Computed values

At the HSE03 level, a (001) slab of Au5Cu2 [C2/c, #15] (10.9 Å film) (remark: doubtful: it includes the strain energy of another functional's geometry) shows a surface energy of 0.98 J/m².

According to optB88-vdW, a nanosheet of PdNb2Te6 [C2/m, #12] (1 layer) has a formation energy of -0.25 eV per atom.

At the HSE06 level, a (110) slab of W3GeSi5 [I4mm, #107] (6.8 Å film) shows a calculated band gap of 0.00 eV.

According to r²SCAN+D3(BJ), a nanosheet of La2SeF2Cl2 [R-3m, #166] (1 layer) has an ionization energy of 7.03 eV.

According to r²SCAN, Mn_Fe in BaFeAl3 [Pm-3m, #221] (1 in 7) has a lattice constant a of 4.696 Å, a mean distance from the doped site to its 6 nearest neighbours of 2.365 Å and a change in volume per atom of 0.654 %.

According to SOGGA, a (001) slab of germania [C2/m, #12] (10.6 Å film) has an electron affinity of 5.46 eV.

At the GAM level, Ga2Al2PSb3 [Pmm2, #25] shows a volume of 28.2 Å³ per atom.

At the PBEsol level, a (100) slab of Y2InSn2 [P4/mbm, #127] (7.7 Å film) shows a surface energy of 0.86 J/m².

According to r²SCAN, a neutral O vacancy (3-fold site) in RbKI2O6 [Pm] (30-atom cell, from the pure elements) (remark: doubtful: two programs disagree under PBEsol) has a formation energy of 1.62 eV.

According to HSE06, a (110) slab of ordered Ba0.25Ca0.75Se [P4/mmm, #123] (9.2 Å film) has a surface energy of 0.30 J/m².

At the r²SCAN level, CoNi3 [Imm2, #44] shows a calculated band gap of 0.00 eV.

According to r²SCAN+D3(BJ)-ATM, V_Te^{×} (site 4 of 7) in Zr3TiSeTe7 [P3m1, #156] (36-atom cell, from the pure elements) has a formation energy of 2.79 eV.

At the HSE06 level, Ba6Mo3WO18 [R3, #146] shows a density of 6.323 g/cm³, a mean distance to the nearest neighbour of 2.064 Å, a lattice constant a of 10.13 Å, a lattice constant c of 14.03 Å, a mean distance from W to its 3 nearest neighbours of 1.815 Å and a mean distance from Mo to its 3 nearest neighbours of 1.782 Å.

At the r²SCAN level, V_Pd^{×} (site 4 of 4) in Ca3MgPd8 [Cm, #8] (36-atom cell, from the pure elements) shows a formation energy of 1.74 eV.

According to HSE06, Sn_Ge (8-fold site) in hafnium digermanide [C2/c, #15] (1 in 20) has a substitution energy of 0.55 eV.

At the r²SCAN level, a (11-20) slab of InAuSb2 [P3m1, #156] (4.3 Å film) shows a work function of 4.96 eV.